crystal  space group  system  theory  remark  result  experiment
ThMnSi  Pnma, No. 62  -  SCAN  -  ΔE<sub>f</sub> -0.5 eV atom⁻¹  -
BaHfS3  Pnma  -  HSE06 hybrid DFT  -  calculated E<sub>g</sub> 1.7 eV  -
TlCuZn<sub>14</sub>S<sub>16</sub>  P-4m2, No. 115  (112) slab  r2SCAN meta-GGA  -  VBM depth below vacuum 5.3 eV  -
BaPbBi<sub>4</sub>NiTiSi<sub>12</sub>O<sub>36</sub>  P312, No. 149  -  r2SCAN meta-GGA  -  calculated density 4.94 g/cm³; decomposition energy (negative if stable) 32 meV/atom; cohesive energy 5.82 eV atom⁻¹  -
BiNbO<sub>5</sub>  Cc, No. 9  (001) slab  r2SCAN meta-GGA  may be polar  surface energy 0.8 J m-2  -
ScNb<sub>5</sub>C<sub>6</sub>  C2/m, No. 12  -  r2SCAN meta-GGA  -  total magnetic moment per atom 0.0 Bohr magnetons per atom  -
Ti2Fe3Si  P63/mmc  -  r2SCAN meta-GGA  -  maximum magnetic moment on an individual atom 2.14 μB; volume magnetization μ<sub>0M</sub> 0.61 T; absolute value of the spin polarization at E<sub>F</sub> 34 %  -
Ca2FeAlO5  P21/m  -  r²SCAN+U  -  ΔE<sub>f</sub> -2.9 eV atom⁻¹  Ca4Al2Fe2O10 (Ima2): formation enthalpy -5080 kJ/mol (298 K)
Cs<sub>2</sub>Au<sub>2</sub>SnS<sub>4</sub>  Fddd, No. 70  -  r²SCAN+rVV10  -  shear modulus μ 9 GPa; modulus of elasticity in tension 23 GPa  -
K<sub>3</sub>GaV<sub>2</sub>O<sub>8</sub>  C2, No. 5  -  r2SCAN meta-GGA  -  calculated density 3.11 g/cm³; decomposition energy (negative if stable) 31 meV/atom; cohesive energy 5.08 eV atom⁻¹  -
ReSbO<sub>5</sub>  P2<sub>1</sub>2<sub>1</sub>2<sub>1</sub>, No. 19  -  r2SCAN meta-GGA  -  total magnetic moment per atom 0.0 Bohr magnetons per atom  -
NaLi<sub>2</sub>Sb  Fm-3m, No. 225  H<sub>i</sub> defect  r²SCAN, against HSE06's band edges  -  E<sub>C</sub> − E<sub>D</sub> 0.53 eV; acceptor CTL w.r.t. VBM 0.69 eV; deepest defect energy level (above the VBM or below the CBM, whichever is closer) 0.53 eV; H⁺ interstitial formation energy at the valence band edge 1.30 eV  -